In4TeSe2S (P3m1) by PBE+D3(BJ) (remark: doubtful) -> density 5.402 g/cm³